Within rev-vdW-DF2, the band of the bend of OH bonded to Al and Si (one mode per cell) at the reacting site before the step Al-O-H* + Hf(NMe2)4 → Al-O-Hf(NMe2)3* + HNMe2 (earlier: AlMe3 monomer binds at O-H and loses Me as CH4, then H2O replaces the grafted group's Me with OH, releasing CH4 (twice)) on α-cristobalite SiO2(101) with a single-silanol density of 4.9 nm⁻² (slab model with a cell area of 1.6 nm²) (remark: not checked against measurements) is found to have an infrared intensity (per cell, field normal to the surface) of 120 km/mol.